Computed values

rhombohedral Ba3OSe4Si in #160 | DFT (LDA) | electron effective mass m*: 0.66 m₀
monoclinic Cd2PbSeTe2 in #8 | DFT-r2SCAN | electron effective mass m*: 0.36 m₀
tetragonal In2S4Sr in #97 | DFT-HSE06 | electron effective mass m*: 0.28 m₀
AgGa4AlTe8 in P-42m | DFT-r2SCAN (remark: doubtful) | electron effective mass m*: 0.14 m₀